Computed values

At the DD-PBE0 on HSE06 geometries level, a Si antisite on the N site complexed with an O interstitial (Si_N–O_i) in β-trisilicon tetranitride (charge 0, spin 1/2, on the N site with 3 Si at a mean 1.74 Å, about C1 symmetry, nucleus: Si with 4 N at 1.72 to 1.82 Å, 3.0 Å from the atom with the most spin) (remark: this charge is never the stable one; the isotropic part lacks core polarization) shows a ²⁹Si isotropic hyperfine coupling constant of -19.3 MHz and an axial component b of the ²⁹Si hyperfine tensor (A∥ = a + 2b) of -0.66 MHz.
According to DD-PBE0 on HSE06 geometries, a Si vacancy complexed with a H interstitial (V_Si–H_i) in 3C-carborundum (3C polytype, charge 0, spin 3/2, about C3v symmetry, nucleus: Si with 4 C at 1.85 to 1.90 Å, 1.85 Å from the atom with the most spin, mean of 3 alike) (remark: a state with opposed spins is lower; not HSE06's ground state; the isotropic part lacks core polarization) has a ²⁹Si isotropic hyperfine coupling constant of 10.1 MHz and an axial component b of the ²⁹Si hyperfine tensor (A∥ = a + 2b) of 0.12 MHz.
At the DFT-HSE06 level, substitutional Zn (Zn_Si) in elemental silicon-I (charge -1, spin 1/2, about Cs symmetry, nucleus: Si with 4 Si at 2.35 to 2.36 Å, 5.98 Å from the atom with the most spin) (remark: the isotropic part lacks core polarization) shows a ²⁹Si isotropic hyperfine coupling constant of -9.39 MHz and an axial component b of the ²⁹Si hyperfine tensor (A∥ = a + 2b) of -3.45 MHz.
At the r²SCAN on HSE06 geometries level, a Sc-for-Si substitution (Sc_Si) in α-quartz silicon(IV) oxide (P3_221) (charge 0, spin 1/2, about C1 symmetry, nucleus: Si with 4 O at 1.60 to 1.63 Å, 3.47 Å from the atom with the most spin) (remark: HSE06, which gave the structure, may spread the hole too far; the isotropic part lacks core polarization) shows a ²⁹Si isotropic hyperfine coupling constant of 3.88 MHz and an axial component b of the ²⁹Si hyperfine tensor (A∥ = a + 2b) of -0.42 MHz.
At the DFT-HSE06 level, a Ge vacancy complexed with a F interstitial (V_Ge–F_i) in zinc-blende GeSi (F-43m) (an ordered alloy, charge -2, spin 1/2, about Cs symmetry, nucleus: Si with 4 Ge at 2.41 to 2.45 Å, 2.45 Å from the atom with the most spin, mean of 2 alike) (remark: the isotropic part lacks core polarization) shows a ²⁹Si isotropic hyperfine coupling constant of -44.3 MHz and an axial component b of the ²⁹Si hyperfine tensor (A∥ = a + 2b) of -5.94 MHz.
At the DFT-HSE06 level, a Si vacancy (V_Si) in sinoite (disilicon dinitride oxide) (charge +1, spin 1/2, about C1 symmetry, nucleus: Si with 1 O at 1.62 Å and 3 N at 1.72 to 1.73 Å, 3.42 Å from the atom with the most spin) (remark: the state is in doubt; the isotropic part lacks core polarization) shows a ²⁹Si isotropic hyperfine coupling constant of 7.21 MHz and an axial component b of the ²⁹Si hyperfine tensor (A∥ = a + 2b) of -0.27 MHz.